Calculated properties

## PbHfO3 (lead hafnate) (P4mm, tetragonal)
DFT-PBEsol results
energy relative to the Pm-3m phase: -27.03 meV per atom

## β-tin (I41/amd, tetragonal)
SevenNet-l3i5 (machine-learned potential) results
energy relative to the Pm-3m phase: -19.33 meV per atom

## cubic perovskite lead titanate, relaxed from Pmmm
MS2 results
remark: doubtful: it includes the strain energy of another functional's geometry
energy relative to the Pm-3m phase: -0.04 meV per atom

## rhombohedral antimony, initial space group R-3m
r2SCAN+SOC results
remark: doubtful: it includes the strain energy of another functional's geometry
energy relative to the Pm-3m phase: -37.33 meV per atom

## NbSrO3 (Cmcm, orthorhombic)
AM05 results
remark: doubtful: it includes the strain energy of another functional's geometry
energy relative to the Pm-3m phase: 122.9 meV per atom

## cubic perovskite barium titanate, relaxed from Pmmm
rigid-ion Morse (force field) results
energy relative to the Pm-3m phase: 0.00 meV per atom

## PbSe (F-43m)
GFN1-xTB (tight binding) results
energy relative to the Pm-3m phase: -28.17 meV per atom

## NaNbO3 (sodium niobate) (Pnma, orthorhombic)
CHGNet 0.3.0 (machine-learned potential) results
energy relative to the Pm-3m phase: -17.62 meV per atom

## PbSnO3 (lead metastannate) (I4/m, tetragonal)
DFT-PBE results
energy relative to the Pm-3m phase: -39.48 meV per atom

## cubic perovskite lead zirconate, relaxed from Pmmm
DFT (LDA) results
energy relative to the Pm-3m phase: 0.00 meV per atom

## YAlO3 (yttrium orthoaluminate) (R-3c, rhombohedral)
MACE-MPA-0+D3(BJ) (machine-learned potential) results
energy relative to the Pm-3m phase: -89.65 meV per atom

## WInO3 (Pm-3m, cubic), initial space group R-3c
LDA (VWN) results
remark: doubtful: it includes the strain energy of another functional's geometry
energy relative to the Pm-3m phase: -1.65 meV per atom